DFT results

monoclinic Zr2SnPtS8 (space group C2/m), sheet, 1 layer thick by LDA → calculated minimum direct band gap 0.888 eV
rhombohedral BaPbSSe(11-20) slab (space group R3m), 4.5 Å slab by WC (remark: doubtful: it includes the strain energy of another functional's geometry) → E_surf 0.42 J m-2
hexagonal WMo3Te8 (space group P-6m2), indium replacing molybdenum (site 2 of 2), substituted fraction x = 1/9 by rev-vdW-DF2 (remark: doubtful) → c lattice constant 28.18 Å
Ge (space group P-3m1), Sn substituting for Ge, 1 in 36 by LDA → calculated energy of the lowest unoccupied state relative to the highest occupied state 0.000 eV
zinc-blende SiGe(110) slab (space group F-43m), H-capped slab of thickness 7.9 Å by HSEsol → calculated minimum direct band gap 1.826 eV
trigonal WMoN2 (space group P3m1), chlorine replacing nitrogen (site 3 of 4), substituted fraction x = 1/16 by PBEsol → density of states within about 0.4 eV of the Fermi energy 0.434 states/eV per atom
rhombohedral ZrTiN2 (space group R-3m) by vdW-DF-cx → density of states within about 0.2 eV of the Fermi energy 0.405 states/eV per atom, average vF 6.582 10⁵ m/s
monoclinic In2Al4P3As3 (space group Cm), neutral arsenic vacancy (next to 3 Al and 1 In), 36-atom simulation cell by PBEsol (remark: doubtful) → total spin moment ms of the cell 0.439 μB, max. atomic spin moment ms 0.030 μB